First-principles data

Calculations on Ni$_9$Fe$_2$Mn (Cmmm) (+0.8% biaxial strain in the (001) plane) with PBEsol yield a longest Mn–neighbour distance in the first coordination sphere of 2.514 angstrom and an ε$_⊥$ (normal to the (001) plane) of -0.913 %. With PBEsol, we obtain for Al$_2$Co (Cmcm) an average volume per atom of 12.6 Å^3/atom. With LDA, we obtain for B20 CoGe (at 8 GPa) a lowest zone-centre optic mode frequency (negative when imaginary) of 154.7 cm-1. Calculations on a two-dimensional (2D) nanosheet of CuCl$_2$ (-1.5% uniaxial strain in its plane, at right angles to a shortest lattice vector) with r2SCAN (remark: doubtful) yield an E$_{vac}$ − E$_{CBM}$ of 6.29 eV. Calculations on CuLiS (F$\bar{4}$3m) (at 4 GPa) with PBEsol (remark: without LO-TO splitting) yield a highest optical phonon frequency at Γ of 420 cm-1. Calculations on zincblende BiGa (F$\bar{4}$3m) with PET-MAD-S 1.6 (machine-learned potential) yield a bulk modulus B of 43 GPa. With LDA, we obtain for Pb2TiSnO6 (P4mm) (-3.6% uniaxial strain along [001]) a unit-cell edge length a of 5.628 angstrom, a unit-cell parameter c of 3.963 angstrom, a mass density of 8.954 g/cc, a mean nearest-neighbour distance of 2.036 angstrom, a shortest Ti–X distance (X in the first shell) of 1.780 angstrom and a longest Ti–neighbour distance in the first coordination sphere of 1.954 angstrom. Calculations on Au$_3$Pt (Pm$\bar{3}$m) (on the lattice of Ru3Pt) with rev-vdW-DF2 yield a VRH shear modulus G of 72.10 GPa, an isotropic Young's modulus in the Voigt–Reuss–Hill (VRH) scheme of 206.0 GPa, an elastic constant C$_{11}$ of 520.3 GPa, an elastic constant C$_{12}$ of 463.7 GPa, an elastic constant C$_{44}$ of 132.3 GPa and a ν (Hill average) of 0.429. With LDA, we obtain for S (Pbam) (-1% uniaxial strain along [001]) a mean density of states in a window of roughly ±0.2 eV centred on E$_F$ of 0.446 states/eV per atom, a mean magnitude of the group velocity on the Fermi surface of 8.239 10⁵ m/s and a uniaxial tensile stress (negative in compression) of -2.404 GPa. Calculations on AlLaGe (I4$_1$md) with PBE yield a formation energy from the elements of -0.72 eV/atom. Calculations on NbScO$_4$ (P$\bar{4}$m2) with PBE yield a harmonic mean of the directional hole effective masses of 1.278 m₀. With PET-OMat-S (machine-learned potential), we obtain for Zr2W2C3 (R3m) a VRH shear modulus G of 102.3 GPa, an isotropic Young's modulus in the Voigt–Reuss–Hill (VRH) scheme of 269.0 GPa, an elastic constant C$_{11}$ of 416.6 GPa, an elastic constant C$_{12}$ of 130.3 GPa, an elastic constant C$_{13}$ of 166.2 GPa and an elastic constant C$_{33}$ of 419.7 GPa.